Calculated properties

| compound | space group | system | functional | calculated bandgap energy [eV] |
|---|---|---|---|---|
| Rb2VI3F | Immm, No. 71 | - | HSEsol | 2.59 |
| TaNb4N5 | Amm2, No. 38 | - | DFT (r2SCAN) | 0.00 |
| Cs2PtCl2Br2 | Pmm2, No. 25 | - | HISS | 4.13 |
| RbSbO2 | C2/c, No. 15 | - | optB88-vdW | 2.22 |
| Ga6P2As3Sb | Pmm2, No. 25 | same cell size and shape as In6P2As3Sb | HISS | 0.00 |
| Na2Ca2PAs | P4mm, No. 99 | - | vdW-DF3-opt1 | 1.25 |
| Au6Sb3Te2Se | Cm, No. 8 | - | DFT (r2SCAN) | 0.00 |
| TaNbCN | Pmma, No. 51 | - | r2SCAN+rVV10 | 0.00 |